Computed values

Calculations on Be1 Hg3 S4 (I-42m, #121) with HSE06 yield a V/N of 22 A^3/atom.